First-principles data

Calculations on Ag4ScSr2YZn2 (C222, orthorhombic) with r²SCAN yield a lowest zone-center optical phonon frequency (negative if imaginary) of 21.77 1/cm.